First-principles data

clean (100) surface of TiN, reaction Mo(cht)(CO)3 → Mo(cht)(CO)2* + CO* (Mo(cht)(CO)3 = tricarbonyl(cycloheptatriene)molybdenum) at a full inhibitor layer of pyridine (bound by pyridine → C5H4N* + ½ H2; 4.5 per nm²), supercell area 1.78 nm², p_gas = 10 Pa / transition-state theory on rev-vdW-DF2//r²SCAN+rVV10 (remark: not checked against measurements; from a constrained structure, not a true saddle; its electronic state is in doubt; the final products' energy is unknown; with estimated vibrations) / log₁₀ of the net reaction rate per surface site (s⁻¹) at 150 °C, side reactions ignored: -81.4 / log₁₀ of the net reaction rate per surface site (s⁻¹) at 250 °C, side reactions ignored: -66.5 / log₁₀ of the net reaction rate per surface site (s⁻¹) at 350 °C, side reactions ignored: -56.3
amorphous HfO2 with 6.7 OH/nm², reaction [C4H9S]* + Y(MeCp)3 → MeCp* + [C4H9S]Y(MeCp)2 (Y(MeCp)3 = tris(methylcyclopentadienyl)yttrium) at a full inhibitor layer of butanethiol (bound by BuSH + OH* → C4H9S* + H2O; 3.3 per nm²), supercell area 1.19 nm², p_gas = 10 Pa / transition-state theory on optB88-vdW//r²SCAN+rVV10 (remark: not checked against measurements; crowded by its periodic images; from a constrained structure, not a true saddle; in the adsorbed product the ligand only bridges to the surface; one patch of a glass that a learned potential made; with estimated vibrations) / log₁₀ of the net reaction rate per surface site (s⁻¹) at 150 °C, side reactions ignored: -8.8 / log₁₀ of the net reaction rate per surface site (s⁻¹) at 250 °C, side reactions ignored: -6.1 / log₁₀ of the net reaction rate per surface site (s⁻¹) at 350 °C, side reactions ignored: -4.7
bare (110) face of tungsten, reaction HfCp(OMe)3 → C8H13HfO3* + H* (by C-H scission; HfCp(OMe)3 = (cyclopentadienyl)trimethoxohafnium) at a full inhibitor layer of aniline (bound by aniline → C6H6N* + ½ H2; 2.7 per nm²), supercell area 1.48 nm², p_gas = 10 Pa / transition-state theory on optB88-vdW//r²SCAN+rVV10 (remark: not checked against measurements; assumes that the H is carried off; with estimated vibrations) / log₁₀ of the net reaction rate per surface site (s⁻¹) at 150 °C, side reactions ignored: -8.9 / log₁₀ of the net reaction rate per surface site (s⁻¹) at 250 °C, side reactions ignored: -8.6 / log₁₀ of the net reaction rate per surface site (s⁻¹) at 350 °C, side reactions ignored: -8.4
dried amorphous SiO2, with strained, exposed Si and 1.4 free OH per nm², reaction O-H* + Hf(MeCp)2Me(OMe) → O-Hf(MeCp)2(OMe)* + CH4 (Hf(MeCp)2Me(OMe) = methoxo(methyl)bis(methylcyclopentadienyl)hafnium), 1.45 nm² cell, gas at 10 Pa / transition-state theory on r²SCAN+rVV10 (remark: this method missed its lab check on sticking probabilities; one patch of a glass that a learned potential made; the slab has a lower form; with estimated vibrations) / log₁₀ of the net reaction rate per surface site (s⁻¹) at 150 °C, side reactions ignored: -8.0 / log₁₀ of the net reaction rate per surface site (s⁻¹) at 250 °C, side reactions ignored: -4.0 / log₁₀ of the net reaction rate per surface site (s⁻¹) at 350 °C, side reactions ignored: -3.0 / log₁₀ of the net reaction rate per surface site (s⁻¹) at 450 °C, side reactions ignored: -3.3
amorphous Si3N4 with 4.3 NH2 and 4.3 NH per nm², carrying the product of N-H* + MoO2(acac)2 → N-MoO2(acac)* + Hacac, reaction MoO2(acac)* + H2 → MoHO(OH)(acac)*, supercell area 2.33 nm², p_gas = 10 Pa / transition-state theory on r²SCAN+rVV10 (remark: not checked against measurements; its edge-sharing tetrahedra may be unusually reactive; one patch of a glass that a learned potential made; the precursor's own reaction is doubtful; the product can fall back, so it assumes a further step that takes 1 s; the reference surface relaxed to a lower form; the slab has a lower form; with estimated vibrations) / log₁₀ of the net reaction rate per surface site (s⁻¹) at 150 °C, side reactions ignored: -17.9 / log₁₀ of the net reaction rate per surface site (s⁻¹) at 250 °C, side reactions ignored: -16.7 / log₁₀ of the net reaction rate per surface site (s⁻¹) at 350 °C, side reactions ignored: -15.8 / log₁₀ of the net reaction rate per surface site (s⁻¹) at 450 °C, side reactions ignored: -15.2
bare Ru(0001), reaction [C2H4S2]H* + Hf(NMe2)4 → [C2H4S2]Hf(NMe2)3* + HNMe2 (Hf(NMe2)4 = tetrakis(dimethylamido)hafnium) at a full inhibitor layer of 1,2-ethanedithiol (bound by ethanedithiol → C2H5S2* + ½ H2; 3.2 per nm²), less one molecule per cell,, 1.57 nm² cell, gas at 10 Pa / transition-state theory on rev-vdW-DF2//r²SCAN+rVV10 (remark: not checked against measurements; with estimated vibrations) / log₁₀ of the net reaction rate per surface site (s⁻¹) at 150 °C, side reactions ignored: 2.1 / log₁₀ of the net reaction rate per surface site (s⁻¹) at 250 °C, side reactions ignored: 0.4 / log₁₀ of the net reaction rate per surface site (s⁻¹) at 350 °C, side reactions ignored: -0.7
bare Cu(111), reaction Hf(NMe2)4 → Hf(NMe2)3* + NMe2* (Hf(NMe2)4 = tetrakis(dimethylamido)hafnium) at a full inhibitor layer of 1,3-diisopropylimidazol-2-ylidene (bound by IiPr → IiPr*; 1.3 per nm²), 1.48 nm² cell, gas at 10 Pa / transition-state theory on r²SCAN+rVV10 (remark: not checked against measurements; an unconfirmed saddle; the inhibitors move aside, over an unknown barrier; the product can fall back, so it assumes a further step that takes 1 s; with estimated vibrations) / log₁₀ of the net reaction rate per surface site (s⁻¹) at 150 °C, side reactions ignored: -26.8 / log₁₀ of the net reaction rate per surface site (s⁻¹) at 250 °C, side reactions ignored: -25.2 / log₁₀ of the net reaction rate per surface site (s⁻¹) at 350 °C, side reactions ignored: -24.1